Computed values

- Sc4Zr5(110) slab in I4/mmm, 13.5 Å thin film: r²SCAN+D3(BJ)+SOC (remark: doubtful: it includes the strain energy of another functional's geometry) surface energy σ 1.42 J m⁻²
- AlAu2BaGa(100) slab in P4/nmm, 4.6 Å thin film: HISS (remark: doubtful: it includes the strain energy of another functional's geometry) surface energy σ 0.73 J m⁻²
- Ba2Zn in I4/mmm, (110) surface, 8.6 Å film: r²SCAN surface energy σ 0.40 J m⁻²
- Al3GaN2P2(010) slab in Cm, 6.9 Å thin film: MS-PBEl (remark: doubtful: it includes the strain energy of another functional's geometry) surface energy σ 0.31 J m⁻²